[DD-r²SCAN] 4H-carborundum (#186), Mg replacing Si complexed with a vacancy on the C sublattice, most stable configuration of each charge state (remark: not checked against measurements): relaxation volume (charge -1, Fermi level at the valence band top) = 4.5 Å³, relaxation volume (charge -1, Fermi level at the conduction band bottom) = 4.1 Å³, slope of the formation energy with tensile biaxial strain in the (001) plane (charge -1, Fermi level at the valence band top) = 4 meV/%, slope of the formation energy with tensile strain under uniaxial stress along [100] (charge -1, Fermi level at the valence band top, minimum over orientations) = -14 meV/%, slope of the formation energy with tensile strain under uniaxial stress along [100] (charge -1, Fermi level at the valence band top, maximum over orientations) = 32 meV/%
[RPBE] hcp cobalt metal (#194), substitutional vanadium atom complexed with a vacancy, most stable configuration on the diffusion path (remark: a rival form or path lies close; this method missed its lab check): relaxation volume = -1.9 Å³
[DD-r²SCAN] c-elemental silicon, substitutional Se atom complexed with an interstitial O atom, most stable configuration of each charge state: relaxation volume (charge +2, Fermi level at the valence band top) = 16.8 Å³, relaxation volume (charge +2, Fermi level at the conduction band bottom) = 11.4 Å³, slope of the formation energy with tensile biaxial strain in the (001) plane (charge +2, Fermi level at the valence band top, minimum over orientations) = -134 meV/%, slope of the formation energy with tensile biaxial strain in the (001) plane (charge +2, Fermi level at the valence band top, maximum over orientations) = -126 meV/%, slope of the formation energy with tensile strain under uniaxial stress along [110] (charge +2, Fermi level at the valence band top, minimum over orientations) = -116 meV/%, slope of the formation energy with tensile strain under uniaxial stress along [110] (charge +2, Fermi level at the valence band top, maximum over orientations) = -9 meV/%
[r²SCAN] platinum dialuminide (#225), interstitial O atom, energetically preferred site: O bonded to 3 Al, host Pt pushed off lattice sites (remark: rough, from a coarse k-mesh): relaxation volume = 4.8 Å³